BEEF-vdW predicts that Hf₁₀VSnSb₄ (C2, no. 5) has a density of states N(E) averaged over approximately EF ± 0.4 eV of 0.823 states/eV per atom.
HSE06 predicts that TaMo₂B₂ (P4/mbm, no. 127) (remark: doubtful: it includes the strain energy of another functional's geometry) has a ΔEf of -0.53 eV atom⁻¹.